Computed values

Compound  Symmetry  Case  Method  Remark  Frequency below which phonons carry 50% of the heat [THz]  Mean free path below which phonons carry 50% of the heat [nm]
4H-silicon carbide  P6_3mc, #186  Ir substitutional on C, 4H, C(k) site, q = -1, off-center Ir, no phonon-carrier scattering, n_def = 1×10²⁰ cm⁻³, BTE-RTA at 300 K  r2SCAN + T-matrix and Boltzmann transport  this method missed its lab check on dopants that give free carriers; the defect's scattering is probably a little low  4.8  120
zinc oxide  -  vanadium substitutional on Zn, within the relaxation time approximation at 300 K, 1 × 10^20 defects per cm^3, each with charge +1 and 2 unpaired electrons, no scattering by free carriers  r2SCAN + T-matrix and Boltzmann transport  this method missed its lab check on dopants that give free carriers; the defect's scattering is probably a little low; leaves out scattering by the defect's spin or reorientation  2.2  110
cubic indium oxide  -  Cr substitutional on In, In(C2) site, charge 0, 3 unpaired electrons, defect density 1×10^20 cm^-3, at 300 K, relaxation-time approx.  r2SCAN + T-matrix and Boltzmann transport  this method missed its lab check; leaves out scattering by the defect's spin or reorientation  1.5  120
gallium nitride  -  interstitial Cl atom, charge state +1, free-carrier scattering neglected, defect concentration 1 × 10²⁰ cm⁻³, T = 300 K, RTA  HSE06 (partly with r2SCAN force constants) + T-matrix and Boltzmann transport  the same calculation in r2SCAN missed its lab check on dopants that give free carriers; the defect's scattering is probably a little low; rough, as a distortion around the defect is nearly unstable  4.1  78